{"compound": "TaPt₃Se₆Te₂", "space_group": "P3m1, no. 156", "system": "Ga substituting for Pt (site 1 of 3), 1 in 9", "method": "r2SCAN+D3(BJ)", "lattice parameter a [Å]": 3.738, "c-axis lattice parameter [Å]": 22.71, "avg. dopant–NN distance (6 neighbors) [Å]": 2.588, "change in average atomic volume [%]": -1.227}